Computed values

amorphous InGaZnO4, In atom (bonded to 6 O at 2.05 to 2.37 Å), defect-free, quenched sample 7 | r2SCAN with semicore states (remark: such values missed their lab check, which had only other elements; a learned potential made the glass) | quadrupole coupling C_Q of ¹¹⁵In -222 MHz